Computed values

Within DFT (PBEsol), a neutral sulfur vacancy defect (v$_{S}$) in a sheet of WS$_{2}$ (36-atom supercell) is found to have a thickness between the outermost atoms of 3.252 Å, an average nearest-neighbor outward relaxation at the defect site of -0.020 Å and a maximum host-atom displacement of 0.091 Å. Within DFT (r2SCAN), a neutral Se vacancy in a sheet of GaSe (36-atom cell) is found to have a thickness between the outermost atoms of 4.981 Å, an average nearest-neighbor outward relaxation at the defect site of -0.248 Å and a maximum host-atom displacement of 0.301 Å. Within DFT (PBE), a neutral bismuth vacancy defect (v$_{Bi}$) in a sheet of BiSbTe$_{3}$ (20-atom supercell) is found to have a thickness between the outermost atoms of 7.880 Å, an average nearest-neighbor outward relaxation at the defect site of 0.055 Å and a maximum host-atom displacement of 1.696 Å. Chlorine at the sulfur position (Cl$_{S}$) (next to 1 Ta and 2 W) in a sheet of TaWS$_{4}$ (with 4.17% chlorine) was studied in DFT (PBE), where its thickness between the outermost atoms equals 3.203 Å, its mean distance between the dopant and its 3 nearest neighbours equals 2.529 Å and its per-atom area change ΔA/A$_{0}$ equals -0.029 %. Within DFT (PBEsol), a (11-20) film of PdAu (about 8 Å thick, with Ag for the outermost Au) (remark: doubtful) is found to have a thickness between the outermost atoms of 7.074 Å. Within DFT (PBEsol), a neutral iodine vacancy defect (v$_{I}$) in a sheet of YCI (24-atom supercell) is found to have a thickness between the outermost atoms of 6.946 Å, an average nearest-neighbor outward relaxation at the defect site of 0.118 Å and a maximum host-atom displacement of 0.126 Å. A neutral Mo vacancy in a sheet of MoS2 (under +1.5% of biaxial strain in its plane, 36-atom cell) was studied in DFT (LDA), where its thickness between the outermost atoms equals 3.109 Å, its average nearest-neighbor outward relaxation at the defect site equals 0.068 Å and its maximum host-atom displacement equals 0.075 Å. A neutral Li vacancy (9-fold site) in a sheet of Li4OI2 (28-atom cell) was studied in DFT (PBEsol), where its thickness between the outermost atoms equals 4.687 Å and its maximum host-atom displacement equals 0.150 Å.